GaI5Na4 [#12], (110) face, 8.6 Å thick film by HSE06 -> ionization energy 5.91 eV
MgPb3S4 [#166], (11-20) face, 8.1 Å thick film by HSE06 -> ionization energy 5.25 eV